Calculated properties

| crystal | symmetry | functional | mean atomic volume [Å^3/atom] |
|---|---|---|---|
| TiAu2Zn2 | Cmcm | r²SCAN+SOC | 15.8 |